DFT results

| Crystal | Symmetry | Method | Remark | Result |
|---|---|---|---|---|
| TiTaC2 | R-3m | PBEsol + spin-orbit coupling | - | intraband plasma frequency Ω_p 6.2 eV; square root of the mean-square Fermi velocity 0.72 ×10⁶ m/s; density of states at the Fermi level for both spins 0.30 per eV per atom; λ 0.48; electron–phonon transport coupling constant λ_tr 0.60; phonon energy at which the cumulative transport electron-phonon coupling reaches half its total 35 meV |
| Ba2LaFeO6 | Fm-3m | r2SCAN+U | without LO-TO splitting | maximum zone-center phonon frequency (no LO-TO splitting) 674 cm⁻¹ |